Computed values

| Compound | Space group | System | Method | Result |
|---|---|---|---|---|
| Hf3RuCu2 | P4/mmm | - | DFT (r2SCAN) | volume 16.8 Å³ per atom |
| CrSbO2F6 | P-1 | Mössbauer signal from 121Sb nuclei | r2SCAN+rVV10 | isomer shift against InSb (Sb) 9.17 mm/s; quadrupole coupling (Sb) -2.76 mm/s; field gradient Vzz (Sb) 6.31 ×10²¹ V/m²; field gradient's asymmetry (Sb) 0.94 |
| CuMgTi(PO4)3 | R3c | - | r2SCAN shifted to the HSE06 gap | refractive index at long wavelengths 2.01; electronic permittivity 4.03; refractive index at 589 nm 2.32; birefringence at long wavelengths 0.004; birefringence at 589 nm 0.009; onset of direct absorption at 1 per μm 2.42 eV |
| LiV3I8 | R-3m | - | r2SCAN+U+rVV10 | plasma frequency 0.52 eV; rms Fermi velocity 0.87 ×10⁵ m/s; resistivity times mean free path 166 ×10⁻¹⁶ Ω m²; lowest plasma frequency 0.51 eV; highest plasma frequency 0.54 eV; resistivity times mean free path along best axis 157 ×10⁻¹⁶ Ω m² |
| C7H3BaNO4 | C2/c | - | r2SCAN+rVV10 | energy of formation -0.84 eV per atom |
| CaY2Ag3In3 | Amm2 | - | DFT (r2SCAN) | interband ε2 (0.5 eV) 27; interband ε2 (0.75 eV) 41; interband ε2 (1 eV) 45; interband ε2 (1.25 eV) 34; interband ε2 (1.5 eV) 24; interband ε2 (2 eV) 18 |
| LaZn3Ga4 | P4/mmm | - | DFT (r2SCAN) | permittivity at 633 nm (ε1) -2.4; permittivity at 633 nm (ε2) 26 |
| ScRuCuAl | Pmmm | - | DFT (r2SCAN) | colour CIELAB (L*) 75; colour CIELAB (a*) 2; colour CIELAB (b*) 6; colour CIELAB (C*) 7 |
| Ca5CuAg2 | Pbam | - | DFT (r2SCAN) | field gradient Vzz (Cu) -3.21 ×10²¹ V/m²; field gradient's asymmetry (Cu) 0.06; quadrupole coupling size (Cu) 17.1 MHz; highest NQR line (Cu) 8.55 MHz; field gradient Vzz (Ag) -1.28 ×10²¹ V/m²; field gradient's asymmetry (Ag) 0.15 |
| LiHgRhF6 | P-31c | - | DFT (r2SCAN) | field gradient Vzz (F) 14.3 ×10²¹ V/m²; field gradient's asymmetry (F) 0.52 |
| Tl2NiMn2O6 | R-3 | - | r2SCAN+U+rVV10 | electrons per atom (filled shells, Mn 3d) 4.8; band centre from the valence band top (filled shells, Mn 3d) -4.72 eV; electrons per atom (filled shells, O 2p) 5.0; band centre from the valence band top (filled shells, O 2p) -3.77 eV |
| CaMgPt2Ga4 | Amm2 | - | DFT (r2SCAN) | interband ε2 (0.5 eV) 71; interband ε2 (0.75 eV) 41; interband ε2 (1 eV) 29; interband ε2 (1.25 eV) 29; interband ε2 (1.5 eV) 22; interband ε2 (2 eV) 17 |